{"formula": "amorphous SiO2 with 4.1 OH/nm²", "case": "reaction O-Si(OMe)3* + H2O → O-Si(OH)(OMe)2* + MeOH (co-reactant's ligand exchange; following O-H* + Si(OMe)4 → O-Si(OMe)3* + MeOH; the grafted Si is bonded to one O of the surface), 1.45 nm² simulation cell", "xc": "ωB97M-V//r2SCAN+rVV10", "remark": "r2SCAN+rVV10 missed its lab check on barriers; a higher saddle may lie on the way; one patch of a glass that a learned potential made", "ΔE‡ (from the adsorbed state) [eV]": 1.14, "saddle-point energy relative to the separated reactants [eV]": 0.69, "activation energy of the reverse reaction starting from the adsorbed products [eV]": 0.77}